Computed values

KRbCd2Ir2Cl12 [C2], +1% uniaxial strain along [100] by r2SCANh => calculated electronic band gap 3.5 eV
Ca2ZnNSb [#11], (100) in-plane biaxial strain of +1% by GGA-PBEsol => V/N 22 Å³ per atom